compound	space group	functional	total magnetic moment per atom [Bohr magnetons per atom]
beryllium fluoride	I-4	GGA-PBE	0.00
Bi2MnO4	P21	r2SCAN+rVV10	0.00
Li7N2F	R-3m	GGA-PBE	0.00
La2Zr3Si4	P21/c	r²SCAN	0.06
CuZr2S4	Fd-3m	r2SCAN+rVV10	0.00
Na2Pt3S4	R-3m	HSE	0.00
MgCo(TeO3)2	Pmc21	r2SCAN+U	0.00
RbLuCdF6	P-6	r²SCAN	0.00